| crystal | symmetry | functional | film's extinction coefficient k at 365 nm | film's refractive index n at 365 nm |
|---|---|---|---|---|
| Y2Os3B5 | C2, no. 5 | r2SCAN, with independent particles | 2.10 | 3.16 |
| LiTl3Mo2O8 | P63mc | r2SCAN with the gap of HSE06, with independent particles | 0.00 | 2.30 |
| Ni12Pt3Al | P4/mmm, no. 123 | r2SCAN, with independent particles | 2.88 | 1.46 |
| Sc2VIr5B2 | P4/mbm, no. 127 | r2SCAN, with independent particles | 3.09 | 3.50 |